First-principles data

Within GGA-PBEsol, ordered Ga0.75Al0.25P0.75As0.25 [Pmm2] is found to have a volume of 20.8 Å3/atom. C3HClTe3 [P2_1/c] was studied in r2SCAN+D3(BJ), where its unit-cell parameter a equals 4.383 angstrom, its lattice parameter b equals 11.28 angstrom, its cell length c equals 14.94 angstrom, its volumetric mass density equals 4.112 g cm⁻³, its nearest-neighbor distance averaged over all atoms equals 1.680 angstrom and its interaxial angle β in the conventional cell equals 95.35 °. Within HISS, hcp Nb [P63/mmc] is found to have a density of states within about 0.2 eV of the Fermi energy of 1.023 states/eV per atom, a mean carrier speed at the Fermi energy of 5.768 10⁵ m/s and a total energy with respect to the body-centered cubic phase of 313.1 meV per atom. lanthanum hexaboride [P4/mmm] (keeping the PuB6 lattice) was studied in GGA-PBEsol, where its density of states within about 0.4 eV of the Fermi energy equals 0.131 states/eV per atom, its G_VRH equals 148.4 GPa, its E_Hill equals 359.8 GPa, its second-order elastic constant C11 equals 541.3 GPa, its second-order elastic constant C12 equals 41.28 GPa and its second-order elastic constant C13 equals 42.14 GPa. Measurements on unstrained LaB6 (CaB6 type, Pm-3m) find a Young's modulus of 478 GPa. tricalcium tungstate [P2_1/c] (+2.4% strain applied along the [100] axis) was studied in GGA-PBEsol (remark: doubtful), where its m_h* (harmonic average over directions) equals 3.695 m_e. HfTi3WC5 [R3m] was studied in HSE12s, where its density of states within about 0.2 eV of the Fermi energy equals 0.152 states/eV per atom. Within GGA-PBEsol, Sn2Te [P6_3/mmc] is found to have a second-order elastic constant C44 of 32.03 GPa and a Poisson's ratio (Voigt–Reuss–Hill average) of 0.382. Cs2MnBr4 [I4/mmm] was studied in LDA+U (remark: not the ground state), where its computed VBM–CBM gap equals 2.56 eV.